Simulation summary

| Crystal | Symmetry | System | Functional | Remark | Result |
|---|---|---|---|---|---|
| intermetallic AuCuAl₄ | Cccm | -2.4% strain applied along the [100] axis | MACE-MPA-0 (machine-learned potential) | - | energy relative to the unstrained cell 4.399 meV/atom; uniaxial stress, positive in tension -3.789 GPa |
| Mo₃SnS₅Se₃ | P3m1 | -1% strain applied along the [112̄0] axis | GFN1-xTB (tight binding) | doubtful: it relaxed to a cell whose proportions differ from the given one's by over 8% | energy relative to the unstrained cell 0.523 meV/atom; uniaxial stress, positive in tension -1.501 GPa |
| MoGeSi | I4mm | under biaxial strain of +2% in the (001) plane | GGA-PBEsol | - | energy relative to the unstrained cell 14.85 meV/atom; mean in-plane stress, positive in tension 8.281 GPa |
| AlBN₂ | P3m1 | under biaxial strain of -2.4% in the (0001) plane | HSE | doubtful: it includes the strain energy of another functional's geometry | energy relative to the unstrained cell 5.591 meV/atom |
| WMo7 | P2/m | +1.2% shear strain between [001] and [010] | PET-OMat-S (machine-learned potential) | - | energy relative to the unstrained cell 0.773 meV/atom; shear stress 1.290 GPa |
| Si4GeSn3 | Cm | -1% uniaxial strain along [100] | PET-MAD-S 1.6 (machine-learned potential) | - | energy relative to the unstrained cell 0.698 meV/atom; uniaxial stress, positive in tension -0.904 GPa |
| ordered CsPbBr₁.₅Cl₁.₅ | R3̄m | under biaxial strain of -1% in the (0001) plane | SevenNet-0 (machine-learned potential) | - | energy relative to the unstrained cell 0.573 meV/atom; mean in-plane stress, positive in tension -0.213 GPa |
| Ba2HfPbO6 | P4/mmm | +1.5% biaxial strain in the (001) plane | GGA-PBEsol | - | energy relative to the unstrained cell 6.011 meV/atom; mean in-plane stress, positive in tension 4.452 GPa |
| ordered MoS₀.₅SeTe₀.₅ | P2₁/m | under biaxial strain of +1.2% in the (001) plane | PET-OMAD-S+D3(BJ) (machine-learned potential) | - | energy relative to the unstrained cell 3.488 meV/atom; mean in-plane stress, positive in tension 2.390 GPa |
| LaH₂F | P6/mmm | -3% strain applied along the [112̄0] axis | r²SCAN | - | energy relative to the unstrained cell 5.176 meV/atom; uniaxial stress, positive in tension -3.175 GPa |
| SiC3 | R3m | +1.5% biaxial strain in the (0001) plane, other dimensions held | GFN1-xTB (tight binding) | - | energy relative to the unstrained cell 7.485 meV/atom; mean in-plane stress, positive in tension 9.318 GPa |
| ordered In₀.₅Ga₀.₅As₀.₂₅Sb₀.₇₅ | Cm | (001) plane strained biaxially by +1.5%, remaining dimensions unchanged | PET-OMat-S+D3(BJ) (machine-learned potential) | - | energy relative to the unstrained cell 4.683 meV/atom; mean in-plane stress, positive in tension 1.584 GPa |
| In2PAs | Cm | +1.6% biaxial strain in the (001) plane, other dimensions held | GFN1-xTB (tight binding) | - | energy relative to the unstrained cell 5.783 meV/atom; mean in-plane stress, positive in tension 2.046 GPa |
| Ga2SeS | P3m1 | +2% uniaxial strain along [1-100], other dimensions held | PBE+D3(BJ) | - | energy relative to the unstrained cell 2.517 meV/atom; uniaxial stress, positive in tension 1.930 GPa |
| rutile GeO2 | P42/mnm | +1% biaxial strain in the (001) plane | revTPSS | - | energy relative to the unstrained cell -0.959 meV/atom; mean in-plane stress, positive in tension 3.681 GPa |
| Mo6AgS8 | R-3 | +1.5% uniaxial strain along [1-100] | GGA-PBE | - | energy relative to the unstrained cell 0.850 meV/atom; uniaxial stress, positive in tension 0.962 GPa |
| Si₂GeO₆ | C222 | under biaxial strain of +2% in the (010) plane | PBE+D3(BJ) | - | energy relative to the unstrained cell 6.194 meV/atom; mean in-plane stress, positive in tension 3.415 GPa |
| intermetallic MnFe₂Pd₄Pt₅ | Pmm2 | +2% [010] uniaxial strain, lateral dimensions fixed | CHGNet 0.3.0 (machine-learned potential) | - | energy relative to the unstrained cell 3.056 meV/atom; uniaxial stress, positive in tension 3.228 GPa |
| Sb2STe2 | C2/m | +0.75% shear strain between [010] and [100] | PBE+D3(BJ) | - | energy relative to the unstrained cell 0.113 meV/atom; shear stress 0.162 GPa |
| PtSSe | - | two-dimensional crystal, +1.6% in-plane biaxial strain | SevenNet-0 (machine-learned potential) | - | energy relative to the unstrained cell 2.905 meV/atom; mean in-plane stress, positive in tension 0.753 N/m |
| InGa3Te4 | P3m1 | +1.6% biaxial strain in the (0001) plane | PBE+D3(BJ) | - | energy relative to the unstrained cell 3.350 meV/atom; mean in-plane stress, positive in tension 1.033 GPa |
| tetragonal AgI | P4/nmm | (001) plane strained biaxially by +3%, remaining dimensions unchanged | GFN1-xTB (tight binding) | doubtful: it relaxed to a cell whose proportions differ from the given one's by over 8% | energy relative to the unstrained cell 4.937 meV/atom; mean in-plane stress, positive in tension 0.793 GPa |
| tetragonal PbTiO₃ | - | under biaxial strain of -1% in the (001) plane | PET-OMat-S (machine-learned potential) | doubtful: it relaxed to a cell whose proportions differ from the given one's by over 8% | energy relative to the unstrained cell 1.473 meV/atom; mean in-plane stress, positive in tension -1.681 GPa |
| ordered Hf₀.₂₅Zr₀.₂₅Ti₀.₅O₂ | Cm | +2.25% shear, axes [010] and [100] | r²SCAN | - | energy relative to the unstrained cell 0.813 meV/atom; shear stress 0.856 GPa |